DFT results

RPBE-D3//r2SCAN+rVV10 predicts that Cl$_2$ on bare h-La$_2$O$_3$(0001) (molecular adsorption, coverage 0.83 nm⁻²) (remark: not checked against measurements; partly dissociated, with a bond stretched by over 18%) has a binding energy to the surface (negative if bound) of -0.74 eV. DD-r2SCAN gives Tc$_\text{Al}$ in α-aluminium oxide (R$\bar{3}$c) (lowest formation energy configuration for each q) (remark: not checked against measurements) an Ω$_{rel}$ for q = +1 with E$_F$ at the valence-band maximum of 7.0 Å3 and a trace of the relaxation volume tensor for q = +1, E$_F$ at the CBM of 15.1 Å3.